DFT results

formula, system, functional, e²qQ/h for ²⁵Mg [MHz], Voronoi spin population of the atom [electrons]
magnesium monoxide (MgO), "manganese on the magnesium site (Mn_Mg), charge +1, spin 2, about D4h symmetry, nucleus: Mg with 6 O at 2.07 to 2.12 Å, 2.99 Å from the atom with the most spin, mean of 4 alike", PBEsol on HSE06 geometries, 1.06, 0.003